Calculated properties

BiCuYb(10-10) surface (space group P6_3mc, #186), thickness t = 11.9 Å by MACE-MPA-0 (machine-learned potential) -> surface energy 0.84 J/m2
Ca2In3 (space group Fdd2), (100) surface, 10.8 Å film by MS-PBEl (remark: doubtful: it includes the strain energy of another functional's geometry) -> surface energy 0.69 J/m2
Mo2CoNi2Si4 (space group P-3m1), (11-20) surface, 7.5 Å film by optB88-vdW (remark: doubtful: it includes the strain energy of another functional's geometry) -> surface energy 1.99 J/m2
Co4Cu (space group R-3m), (10-11) surface, 4.2 Å film by SevenNet-0 (machine-learned potential) -> surface energy 2.26 J/m2
InN3ScY(100) surface (space group P4/nmm, #129), thickness t = 9.9 Å by HSE06 (remark: doubtful: it includes the strain energy of another functional's geometry) -> surface energy 2.09 J/m2
AsGaRa(11-20) surface (space group P3m1, #156), thickness t = 13.1 Å by PBEsol -> surface energy 0.45 J/m2
Sr2ScZrO6 (space group P21/c), (010) surface, 11.6 Å film by r2SCAN -> surface energy 1.15 J/m2
BaF6V2(11-20) surface (space group P-31m, #162), thickness t = 11.0 Å by SevenNet-l3i5 (machine-learned potential) (remark: not the ground state) -> surface energy 0.57 J/m2
HfMo2N3 (space group P6322), (10-10) surface, 13.0 Å film by PET-OMat-S (machine-learned potential) -> surface energy 2.11 J/m2
CuLaPdSn2(010) surface (space group P2_1/m, #11), thickness t = 8.9 Å by PBEsol -> surface energy 1.12 J/m2
Bi2O2S3Sr2(010) surface (space group C2/m, #12), thickness t = 4.0 Å by PBEsol -> surface energy 0.46 J/m2
Cu4InMn(10-10) surface (space group P6_3mc, #186), thickness t = 12.7 Å by HSE12 (remark: doubtful: it includes the strain energy of another functional's geometry) -> surface energy 1.33 J/m2